compound, symmetry, theory, E_form [eV per atom]
MgNaP, "P4/nmm, no. 129", DFT-r2SCAN, -0.77
AlAuV, "P63/mmc, no. 194", DFT-r2SCAN, -0.40
Bi2PbCdMg4, "R3m, no. 160", DFT-r2SCAN, -0.19
Ni4Ta5P4, "I4/m, no. 87", DFT-r2SCAN, -0.84